First-principles data

At the HSE06-D3(BJ) level, the band of the rock of CH3 bonded to Si (mixed with the antisymmetric Si-C stretch of CH3 bonded to Si; the 2nd highest in wavenumber of 3 such; 2 modes per cell) at the reacting site after the step O-H* + SiMe3(NMe2) → O-SiMe3* + HNMe2 on α-quartz SiO2(10-10) covered with vicinal silanols at a density of 7.6 nm⁻² (in-plane cell area of 1.3 nm²) (remark: not checked against measurements; the product may have lower forms) shows an infrared intensity I_⊥ (per cell, field perpendicular to the surface plane) of 1.0 km/mol.